CuHg2BSe4 (I-4) by r2SCAN => vibrational free energy (50 K) 30 meV/atom, vibrational free energy (100 K) 24 meV/atom, vibrational free energy (200 K) -1 meV/atom, vibrational free energy (298 K) -37 meV/atom, vibrational free energy (600 K) -189 meV/atom, vibrational free energy (1000 K) -449 meV/atom
Bi2EuO4Cl (P4/mmm) by r2SCAN => vibrational free energy (50 K) 46 meV/atom, vibrational free energy (100 K) 43 meV/atom, vibrational free energy (200 K) 28 meV/atom, vibrational free energy (298 K) 4 meV/atom, vibrational free energy (600 K) -110 meV/atom, vibrational free energy (1000 K) -319 meV/atom
alpha-BBO by r2SCAN => vibrational free energy (50 K) 104 meV/atom, vibrational free energy (100 K) 102 meV/atom, vibrational free energy (200 K) 92 meV/atom, vibrational free energy (298 K) 75 meV/atom, vibrational free energy (600 K) -5 meV/atom, vibrational free energy (1000 K) -159 meV/atom
Ru2SrP2 (I4/mmm) by r2SCAN => vibrational free energy (50 K) 42 meV/atom, vibrational free energy (100 K) 39 meV/atom, vibrational free energy (200 K) 25 meV/atom, vibrational free energy (298 K) 0.0 meV/atom, vibrational free energy (600 K) -116 meV/atom, vibrational free energy (1000 K) -327 meV/atom
Ca5N2S2 (C2/m) by r2SCAN => vibrational free energy (50 K) 44 meV/atom, vibrational free energy (100 K) 42 meV/atom, vibrational free energy (200 K) 29 meV/atom, vibrational free energy (298 K) 7 meV/atom, vibrational free energy (600 K) -102 meV/atom, vibrational free energy (1000 K) -304 meV/atom
AlGd3O (Pm-3m) by r2SCAN => vibrational free energy (50 K) 32 meV/atom, vibrational free energy (100 K) 27 meV/atom, vibrational free energy (200 K) 5 meV/atom, vibrational free energy (298 K) -26 meV/atom, vibrational free energy (600 K) -166 meV/atom, vibrational free energy (1000 K) -411 meV/atom
IrIn6O12 (R-3) by r2SCAN => vibrational free energy (50 K) 62 meV/atom, vibrational free energy (100 K) 60 meV/atom, vibrational free energy (200 K) 50 meV/atom, vibrational free energy (298 K) 31 meV/atom, vibrational free energy (600 K) -61 meV/atom, vibrational free energy (1000 K) -239 meV/atom
Ti2Fe3Sb2 (R3m) by r2SCAN => vibrational free energy (50 K) 37 meV/atom, vibrational free energy (100 K) 35 meV/atom, vibrational free energy (200 K) 21 meV/atom, vibrational free energy (298 K) -3 meV/atom, vibrational free energy (600 K) -119 meV/atom, vibrational free energy (1000 K) -333 meV/atom
InCoLa2O6 (P2_1/c) by r2SCAN+U => vibrational free energy (50 K) 59 meV/atom, vibrational free energy (100 K) 57 meV/atom, vibrational free energy (200 K) 47 meV/atom, vibrational free energy (298 K) 28 meV/atom, vibrational free energy (600 K) -65 meV/atom, vibrational free energy (1000 K) -246 meV/atom
Au2BaSiSe4 (I222) by r2SCAN+rVV10 => vibrational free energy (50 K) 25 meV/atom, vibrational free energy (100 K) 18 meV/atom, vibrational free energy (200 K) -10 meV/atom, vibrational free energy (298 K) -49 meV/atom, vibrational free energy (600 K) -211 meV/atom, vibrational free energy (1000 K) -485 meV/atom
Sn2Ba (P-3m1) by r2SCAN => vibrational free energy (50 K) 16 meV/atom, vibrational free energy (100 K) 8 meV/atom, vibrational free energy (200 K) -24 meV/atom, vibrational free energy (298 K) -68 meV/atom, vibrational free energy (600 K) -246 meV/atom, vibrational free energy (1000 K) -542 meV/atom
MoTiCu6Se8 (P-42m) by r2SCAN => vibrational free energy (50 K) 30 meV/atom, vibrational free energy (100 K) 25 meV/atom, vibrational free energy (200 K) 5 meV/atom, vibrational free energy (298 K) -26 meV/atom, vibrational free energy (600 K) -165 meV/atom, vibrational free energy (1000 K) -408 meV/atom
Pb2O3 (Cmcm) by r2SCAN+rVV10 => vibrational free energy (50 K) 46 meV/atom, vibrational free energy (100 K) 42 meV/atom, vibrational free energy (200 K) 25 meV/atom, vibrational free energy (298 K) -1 meV/atom, vibrational free energy (600 K) -120 meV/atom, vibrational free energy (1000 K) -335 meV/atom
Rh3W (P6_3/mmc) by r2SCAN => vibrational free energy (50 K) 32 meV/atom, vibrational free energy (100 K) 29 meV/atom, vibrational free energy (200 K) 13 meV/atom, vibrational free energy (298 K) -15 meV/atom, vibrational free energy (600 K) -142 meV/atom, vibrational free energy (1000 K) -370 meV/atom
silver(II) hexafluoroantimonate (P-1) by r2SCAN+rVV10 => vibrational free energy (50 K) 55 meV/atom, vibrational free energy (100 K) 52 meV/atom, vibrational free energy (200 K) 37 meV/atom, vibrational free energy (298 K) 14 meV/atom, vibrational free energy (600 K) -93 meV/atom, vibrational free energy (1000 K) -293 meV/atom
Bi6O8S (R-3) by r2SCAN => vibrational free energy (50 K) 45 meV/atom, vibrational free energy (100 K) 40 meV/atom, vibrational free energy (200 K) 22 meV/atom, vibrational free energy (298 K) -6 meV/atom, vibrational free energy (600 K) -131 meV/atom, vibrational free energy (1000 K) -354 meV/atom
orthorhombic scandium molybdate by r2SCAN => vibrational free energy (50 K) 71 meV/atom, vibrational free energy (100 K) 69 meV/atom, vibrational free energy (200 K) 57 meV/atom, vibrational free energy (298 K) 38 meV/atom, vibrational free energy (600 K) -56 meV/atom, vibrational free energy (1000 K) -235 meV/atom
RuAgF6 (P-31c) by r2SCAN => vibrational free energy (50 K) 50 meV/atom, vibrational free energy (100 K) 45 meV/atom, vibrational free energy (200 K) 27 meV/atom, vibrational free energy (298 K) 1 meV/atom, vibrational free energy (600 K) -119 meV/atom, vibrational free energy (1000 K) -335 meV/atom
MgCd2S3 (Cmc21) by r2SCAN => vibrational free energy (50 K) 36 meV/atom, vibrational free energy (100 K) 32 meV/atom, vibrational free energy (200 K) 13 meV/atom, vibrational free energy (298 K) -16 meV/atom, vibrational free energy (600 K) -147 meV/atom, vibrational free energy (1000 K) -379 meV/atom
lithium orthoantimonate (P2/c) by r2SCAN => vibrational free energy (50 K) 71 meV/atom, vibrational free energy (100 K) 71 meV/atom, vibrational free energy (200 K) 64 meV/atom, vibrational free energy (298 K) 51 meV/atom, vibrational free energy (600 K) -24 meV/atom, vibrational free energy (1000 K) -178 meV/atom
Cu2Mg (Fd-3m) by r2SCAN => vibrational free energy (50 K) 32 meV/atom, vibrational free energy (100 K) 29 meV/atom, vibrational free energy (200 K) 13 meV/atom, vibrational free energy (298 K) -15 meV/atom, vibrational free energy (600 K) -143 meV/atom, vibrational free energy (1000 K) -372 meV/atom
GaAlS3 (Cc) by r2SCAN => vibrational free energy (50 K) 47 meV/atom, vibrational free energy (100 K) 45 meV/atom, vibrational free energy (200 K) 31 meV/atom, vibrational free energy (298 K) 9 meV/atom, vibrational free energy (600 K) -100 meV/atom, vibrational free energy (1000 K) -302 meV/atom
Ru2LaAs2 (I4/mmm) by r2SCAN => vibrational free energy (50 K) 29 meV/atom, vibrational free energy (100 K) 24 meV/atom, vibrational free energy (200 K) 3 meV/atom, vibrational free energy (298 K) -29 meV/atom, vibrational free energy (600 K) -170 meV/atom, vibrational free energy (1000 K) -417 meV/atom
ZnRbCsBr4 (P2_1/m) by r2SCAN+rVV10 => vibrational free energy (50 K) 14 meV/atom, vibrational free energy (100 K) 4 meV/atom, vibrational free energy (200 K) -32 meV/atom, vibrational free energy (298 K) -80 meV/atom, vibrational free energy (600 K) -271 meV/atom, vibrational free energy (1000 K) -584 meV/atom
Ag2HgSiTeS3 (Cm) by r2SCAN+rVV10 => vibrational free energy (50 K) 31 meV/atom, vibrational free energy (100 K) 24 meV/atom, vibrational free energy (200 K) -2 meV/atom, vibrational free energy (298 K) -38 meV/atom, vibrational free energy (600 K) -191 meV/atom, vibrational free energy (1000 K) -452 meV/atom
MnGaB (Cmmm) by r2SCAN => vibrational free energy (50 K) 60 meV/atom, vibrational free energy (100 K) 58 meV/atom, vibrational free energy (200 K) 47 meV/atom, vibrational free energy (298 K) 27 meV/atom, vibrational free energy (600 K) -70 meV/atom, vibrational free energy (1000 K) -255 meV/atom
Sc2CeRb2S6 (C2/m) by r2SCAN+rVV10 => vibrational free energy (50 K) 34 meV/atom, vibrational free energy (100 K) 30 meV/atom, vibrational free energy (200 K) 12 meV/atom, vibrational free energy (298 K) -17 meV/atom, vibrational free energy (600 K) -147 meV/atom, vibrational free energy (1000 K) -379 meV/atom
RhAgS2 (P2_1/m) by r2SCAN => vibrational free energy (50 K) 42 meV/atom, vibrational free energy (100 K) 38 meV/atom, vibrational free energy (200 K) 21 meV/atom, vibrational free energy (298 K) -6 meV/atom, vibrational free energy (600 K) -128 meV/atom, vibrational free energy (1000 K) -347 meV/atom
Y2Te2S (Ibam) by r2SCAN+rVV10 => vibrational free energy (50 K) 25 meV/atom, vibrational free energy (100 K) 19 meV/atom, vibrational free energy (200 K) -5 meV/atom, vibrational free energy (298 K) -41 meV/atom, vibrational free energy (600 K) -193 meV/atom, vibrational free energy (1000 K) -455 meV/atom
ZnNaKO2 (C2/c) by r2SCAN => vibrational free energy (50 K) 45 meV/atom, vibrational free energy (100 K) 43 meV/atom, vibrational free energy (200 K) 28 meV/atom, vibrational free energy (298 K) 4 meV/atom, vibrational free energy (600 K) -108 meV/atom, vibrational free energy (1000 K) -316 meV/atom
MoTa2O6 (P-31m) by r2SCAN+U => vibrational free energy (50 K) 68 meV/atom, vibrational free energy (100 K) 66 meV/atom, vibrational free energy (200 K) 58 meV/atom, vibrational free energy (298 K) 42 meV/atom, vibrational free energy (600 K) -42 meV/atom, vibrational free energy (1000 K) -208 meV/atom
cesium perchlorate (Pnma) by r2SCAN => vibrational free energy (50 K) 78 meV/atom, vibrational free energy (100 K) 73 meV/atom, vibrational free energy (200 K) 53 meV/atom, vibrational free energy (298 K) 26 meV/atom, vibrational free energy (600 K) -89 meV/atom, vibrational free energy (1000 K) -293 meV/atom